Simulation summary

r2SCAN meta-GGA predicts that Ag2AlBS4 (I-4) has a F_vib including zero-point energy at 50 K of 49 meV per atom, a F_vib including zero-point energy at 100 K of 45 meV per atom, a F_vib including zero-point energy at 200 K of 29 meV per atom, a F_vib including zero-point energy at 298 K of 4 meV per atom, a F_vib including zero-point energy at 600 K of -112 meV per atom and a F_vib including zero-point energy at 1000 K of -324 meV per atom.

HSE06 + spin-orbit coupling gives tetragonal aurous chloride (I4₁/amd, tetragonal) an undoped electrical conductivity over relaxation time at 900 K of 5.7e-05 ×10¹⁸ per Ω m s.